First-principles data

With rev-vdW-DF2, we obtain for the dissociation of adsorbed CF3C(O)O into adsorbed CF2C(O)O and F on F-precovered Ir(111) (7.8 F atoms per nm²) (simulation cell of 1.03 nm² in the surface plane) (remark: this method missed its lab check on clean surfaces' barriers) an intrinsic activation energy of the surface step, from the adsorbed reactant of 1.32 eV, an activation energy of the reverse reaction from the separately adsorbed products of 0.37 eV and a transition-state destabilization relative to the clean surface, both energies referenced to the gas (positive = less stable) of -0.31 eV.

With r²SCAN+rVV10//rev-vdW-DF2, we obtain for CH3OH* → CH3* + OH* on CO-precovered Rh(211) (9.4 CO/nm²) (simulation cell of 1.07 nm² in the surface plane) (remark: the same calculation in rev-vdW-DF2 missed its lab check on clean surfaces' barriers; the slab's lower magnetic state isn't used) an intrinsic activation energy of the surface step, from the adsorbed reactant of 1.98 eV, a saddle-point energy with respect to the gaseous reactant of 1.01 eV and a transition-state destabilization relative to the clean surface, both energies referenced to the gas (positive = less stable) of 0.54 eV.

With r²SCAN+rVV10//rev-vdW-DF2, we obtain for the surface reaction Al(CH3)2Cl(ads) → Al(CH3)2(ads) + Cl(ads) on Al3Sc(111) (Al/Sc termination, Al precoverage 16.4 nm⁻²) (simulation cell of 1.16 nm² in the surface plane) (remark: the same calculation in rev-vdW-DF2 missed its lab check on clean surfaces' barriers; the surface itself rearranges; an adsorbed state may be short-lived) an intrinsic activation energy of the surface step, from the adsorbed reactant of 0.44 eV.

With r²SCAN+rVV10//rev-vdW-DF2, we obtain for (CH3)2NNH2* → CH3N(CH2)NH2* + H* on acac-precovered Ru(0001) (2.5 acac/nm²) (1.59 nm² cell, acac: acetylacetonate) (remark: the same calculation in rev-vdW-DF2 missed its lab check on clean surfaces' barriers) an intrinsic activation energy of the surface step, from the adsorbed reactant of 0.35 eV.

With RPBE//rev-vdW-DF2, we obtain for the reaction Co(EtCp)* → Co* + (EtCp)* on Co/Si-terminated CoSi2(110) an intrinsic activation energy of the surface step, from the adsorbed reactant of 0.59 eV.

With r²SCAN+rVV10//rev-vdW-DF2, we obtain for the reaction CN* → C* + N* on Al/Ru-terminated RuAl(110) (remark: the same calculation in rev-vdW-DF2 missed its lab check; the surface itself rearranges; the slab's lower magnetic state isn't used) an intrinsic activation energy of the surface step, from the adsorbed reactant of 1.45 eV.

With r²SCAN+rVV10//rev-vdW-DF2, we obtain for *CH3CH2CH2C → *CH3CH2CHC + *H on Ni2Al3(10-11) (Al-terminated) (remark: the same calculation in rev-vdW-DF2 missed its lab check) an intrinsic activation energy of the surface step, from the adsorbed reactant of 1.18 eV.

Calculations on decomposition of SiHCl3* to SiHCl2* + Cl* on Ni/Si-terminated NiSi(111) preloaded with 1.9 (EtCp)/nm² (simulation cell of 1.54 nm² in the surface plane) with rev-vdW-DF2 (remark: this method missed its lab check on clean surfaces' barriers; the layer rearranges into a higher form than its reference, and a lower one may exist) yield an intrinsic activation energy of the surface step, from the adsorbed reactant of 1.07 eV, an activation energy of the reverse reaction from the separately adsorbed products of 2.55 eV and a saddle-point energy with respect to the gaseous reactant of 0.54 eV.

Calculations on the reaction AlH3(N(CH3)3)* → AlH2(N(CH3)3)* + H* on Al-terminated Al3Ti(110) precovered with 7.1 CH3 per nm² (simulation cell of 1.4 nm² in the surface plane) with optB88-vdW//rev-vdW-DF2 (remark: the same calculation in rev-vdW-DF2 missed its lab check on clean surfaces' barriers; an adsorbed state may be short-lived; the layer has a lower arrangement that the search missed; the layer rearranges into a higher form than its reference, and a lower one may exist; the search may have missed a lower arrangement of the layer; the layer is metastable) yield an intrinsic activation energy of the surface step, from the adsorbed reactant of 0.36 eV.

Calculations on SiBr2Cl* dissociation to SiBr2* + Cl* over Si-terminated HfSi(210) (lattice constants b < c < a) with rev-vdW-DF2 (remark: this method missed its lab check) yield an intrinsic activation energy of the surface step, from the adsorbed reactant of 0.16 eV.

Calculations on the decomposition of surface-bound MoOCl4 to surface-bound MoCl4 and O on Mo(321) with 5.4 coadsorbed Al atoms per nm² (simulation cell of 1.11 nm² in the surface plane) with RPBE//rev-vdW-DF2 (remark: an adsorbed state may be short-lived; it may split as it lands) yield an intrinsic activation energy of the surface step, from the adsorbed reactant of 0.14 eV.

With r²SCAN+rVV10//rev-vdW-DF2, we obtain for the surface dissociation step CH4* + * → CH3* + H* on Si/Ti-terminated Ti5Si3(0001) (remark: the same calculation in rev-vdW-DF2 missed its lab check; run without spin, with rev-vdW-DF2's change with spin added; the program warned about an electronic state) an intrinsic activation energy of the surface step, from the adsorbed reactant of 0.45 eV and a saddle-point energy with respect to the gaseous reactant of 0.17 eV.

Calculations on the dissociation of adsorbed Si3H8 into adsorbed SiH3SiH2SiH2 and adsorbed H on the Si-terminated (011) surface of PtSi (b < a < c setting) precovered with 6.3 Cl per nm² (simulation cell of 1.58 nm² in the surface plane) with r²SCAN+rVV10//rev-vdW-DF2 (remark: the same calculation in rev-vdW-DF2 missed its lab check on clean surfaces' barriers; the surface itself rearranges) yield an intrinsic activation energy of the surface step, from the adsorbed reactant of 0.85 eV, an activation energy of the reverse reaction from the separately adsorbed products of 0.78 eV and a saddle-point energy with respect to the gaseous reactant of 0.48 eV.

Calculations on the reaction SiH3CH3* → CH3* + SiH3* on Si-terminated Mo3Si(110) precovered with 3.0 CO per nm² (1.35 nm² cell) with r²SCAN+rVV10//rev-vdW-DF2 (remark: the same calculation in rev-vdW-DF2 missed its lab check on clean surfaces' barriers) yield an intrinsic activation energy of the surface step, from the adsorbed reactant of 0.87 eV, an activation energy of the reverse reaction from the separately adsorbed products of 0.82 eV, a saddle-point energy with respect to the gaseous reactant of -0.64 eV and a transition-state destabilization relative to the clean surface, both energies referenced to the gas (positive = less stable) of 0.02 eV.

Calculations on MoOCl4(ads) → MoOCl3(ads) + Cl(ads) on MoSi2(112) (tetragonal, Si termination, H precoverage 7.3 nm⁻²) (simulation cell of 1.24 nm² in the surface plane) with r²SCAN+rVV10//rev-vdW-DF2 (remark: the same calculation in rev-vdW-DF2 missed its lab check on clean surfaces' barriers; the layer rearranges into a higher form than its reference, and a lower one may exist; the saddle has no imaginary mode on a rigid slab; the surface itself rearranges) yield an intrinsic activation energy of the surface step, from the adsorbed reactant of 0.13 eV.

With rev-vdW-DF2, we obtain for dissociation of adsorbed cyclo[CH(SiH2)CHCHCHCH] into adsorbed cyclo[CH(SiH)CHCHCHCH] and adsorbed H on the Si/Ti-terminated C54-TiSi2(131) slab (axis convention a < b < c) (remark: this method missed its lab check; an adsorbate has partly split) an intrinsic activation energy of the surface step, from the adsorbed reactant of 0.43 eV.

With rev-vdW-DF2, we obtain for the reaction CH3* → CH2* + H* on Si-terminated tetragonal WSi2(112) precovered with 4.8 CH3 per nm² (simulation cell of 1.24 nm² in the surface plane) (remark: this method missed its lab check on clean surfaces' barriers; the surface itself rearranges) an intrinsic activation energy of the surface step, from the adsorbed reactant of 0.50 eV, an activation energy of the reverse reaction from the separately adsorbed products of 0.83 eV and a transition-state destabilization relative to the clean surface, both energies referenced to the gas (positive = less stable) of 0.29 eV.

With RPBE//rev-vdW-DF2, we obtain for the reaction HCHO* → HCO* + H* on Si-terminated ZrSi2(021) (axes c < a < b) an intrinsic activation energy of the surface step, from the adsorbed reactant of 1.29 eV and a saddle-point energy with respect to the gaseous reactant of 0.04 eV.

With optB88-vdW//rev-vdW-DF2, we obtain for the reaction Al(N(CH3)2)2(acac)* → Al(N(CH3)2)2* + acac* on Al-terminated NiAl(100) (acac: acetylacetonate) (remark: the same calculation in rev-vdW-DF2 missed its lab check; DFT didn't follow the whole path) an intrinsic activation energy of the surface step, from the adsorbed reactant of 1.09 eV and a saddle-point energy with respect to the gaseous reactant of -3.18 eV.

Calculations on the reaction CH2* → CH* + H* on Si-terminated IrSi(011) (axes b < a < c) precovered with 7.6 Si per nm² (1.57 nm² cell) with rev-vdW-DF2 (remark: this method missed its lab check on clean surfaces' barriers) yield an intrinsic activation energy of the surface step, from the adsorbed reactant of 1.29 eV, an activation energy of the reverse reaction from the separately adsorbed products of 1.74 eV and a transition-state destabilization relative to the clean surface, both energies referenced to the gas (positive = less stable) of -0.76 eV.

Calculations on CH3C(CH2)NC(CH2)NC(CH2)CH3(ads) → CH3C(CH)NC(CH2)NC(CH2)CH3(ads) + H(ads) on Al/Cu-terminated η2-CuAl(001) in the b < c < a axis setting with RPBE//rev-vdW-DF2 yield an intrinsic activation energy of the surface step, from the adsorbed reactant of 1.15 eV.

With rev-vdW-DF2, we obtain for the reaction Co(iPr-amd)2* → Co(CH3CH(CH2)NC(CH3)NCH(CH3)CH3)(iPr-amd)* + H* on Co/Si-terminated CoSi(100) precovered with 10.2 H per nm² (1.56 nm² cell, iPr-amd: N,N'-diisopropylacetamidinate) (remark: this method missed its lab check on clean surfaces' barriers; close to its periodic image, so may depend on the cell's size) an intrinsic activation energy of the surface step, from the adsorbed reactant of 0.77 eV.

With r²SCAN+rVV10//rev-vdW-DF2, we obtain for SiH3CH3_ad → CH3_ad + SiH3_ad on I-precovered TaSi2(10-12) (Si-term., 6.5 I_ad/nm²) (simulation cell of 1.53 nm² in the surface plane) (remark: the same calculation in rev-vdW-DF2 missed its lab check on clean surfaces' barriers; the surface itself rearranges; an adsorbed state may be short-lived; the barrier may be far too high, as the path may not begin at the reactant's lowest pose; the search may have missed a lower arrangement of the layer; only an estimate, as no saddle converged) an intrinsic activation energy of the surface step, from the adsorbed reactant of 1.88 eV.

With rev-vdW-DF2, we obtain for the reaction Al(Me-amd)(CH3)* → Al(Me-amd)* + CH3* on Al/Cu-terminated θ-CuAl2(101) (Me-amd: N,N'-dimethylacetamidinate) (remark: this method missed its lab check) an intrinsic activation energy of the surface step, from the adsorbed reactant of 0.70 eV.

With RPBE//rev-vdW-DF2, we obtain for H elimination from adsorbed SiH3CH3 to adsorbed SiH2CH3 on Si-terminated RhSi(011) (MnP-type, lattice axes b < a < c) carrying 10.1 F/nm² (simulation cell of 1.58 nm² in the surface plane) (remark: the surface itself rearranges; the layer rearranges into a lower form than its reference; the layer has a lower arrangement that the search missed; counts from the reactant's rearranged layer; may include a further rebuilding of the surface; the barrier may be too low, as DFT didn't follow the whole path; the reactant is unbound in this method, so this means little) an intrinsic activation energy of the surface step, from the adsorbed reactant of 0.31 eV.

With r²SCAN+rVV10//rev-vdW-DF2, we obtain for the reaction TiCp2* → Ti(Cp)* + (Cp)* on Si-terminated TiSi(210) (axes b < c < a) (remark: the same calculation in rev-vdW-DF2 missed its lab check; the surface itself rearranges; DFT didn't follow the whole path) an intrinsic activation energy of the surface step, from the adsorbed reactant of 0.83 eV.

With RPBE//rev-vdW-DF2, we obtain for the decomposition of Al(CH3)3* to Al(CH3)2* + CH3* on CH2CHCH2-covered Al/Co-terminated CoAl(110) at 3.3 CH2CHCH2/nm² (simulation cell of 0.91 nm² in the surface plane) (remark: only an estimate, as no saddle converged; DFT didn't follow the whole path; the reactant is unbound in this method, so this means little) an intrinsic activation energy of the surface step, from the adsorbed reactant of 0.51 eV.

With RPBE//rev-vdW-DF2, we obtain for COOH* dissociation to CO2* + H* on the (110) face of Al-terminated D0₂₃ (ZrAl3-type) ZrAl3 an intrinsic activation energy of the surface step, from the adsorbed reactant of 1.39 eV.

Calculations on the loss of one O atom from adsorbed CCHCHC(O)CCHCHC to the Pt(111) surface, leaving CCHCHCCCHCHC* and O* with RPBE//rev-vdW-DF2 yield an intrinsic activation energy of the surface step, from the adsorbed reactant of 1.32 eV.

With optB88-vdW//rev-vdW-DF2, we obtain for the reaction HMe-amd* → Me-amd* + H* on Co(0001) (HMe-amd: N,N'-dimethylacetamidine, Me-amd: N,N'-dimethylacetamidinate) (remark: the same calculation in rev-vdW-DF2 missed its lab check) an intrinsic activation energy of the surface step, from the adsorbed reactant of 0.52 eV and a saddle-point energy with respect to the gaseous reactant of -1.00 eV.

Calculations on the reaction Ti(NH3)CpCl* → Ti(HCl)(NH2)(Cp)* on N/Ti-terminated TiN(100) with optB88-vdW//rev-vdW-DF2 (remark: the same calculation in rev-vdW-DF2 missed its lab check; the path's real top is probably higher; probably too high; only an estimate, as no saddle converged; the top lies below the separated reactants or products) yield an intrinsic activation energy of the surface step, from the adsorbed reactant of 1.91 eV.

Calculations on the elementary step SiH3CH3* → SiH2CH3* + H* on the Si termination of NiSi2(111) at 15.6 nm⁻² Ni precoverage (simulation cell of 1.15 nm² in the surface plane) with optB88-vdW//rev-vdW-DF2 (remark: the same calculation in rev-vdW-DF2 missed its lab check on clean surfaces' barriers) yield an intrinsic activation energy of the surface step, from the adsorbed reactant of 0.10 eV, an activation energy of the reverse reaction from the separately adsorbed products of 0.07 eV and a saddle-point energy with respect to the gaseous reactant of -1.29 eV.